r²SCAN run on HfZrMnRh (space group P4mm) finished: density of states at the Fermi level = 0.21 per eV per atom
r²SCAN run on LaYPd2As2 (space group P-3m1) finished: density of states at the Fermi level = 0.18 per eV per atom
r²SCAN run on V2Ni21B6 (space group Fm-3m) finished: density of states at the Fermi level = 0.74 per eV per atom
r²SCAN run on LaGeSi (space group Immm) finished: density of states at the Fermi level = 0.47 per eV per atom